First-principles data

HSE06+D3 gives a nanosheet of trigonal InSiS3 (#162) (1 layer) a mean nearest-neighbour distance of 2.237 Å, an out-of-plane distance between the outermost atoms of 3.349 Å and a lattice parameter a of 6.196 Å.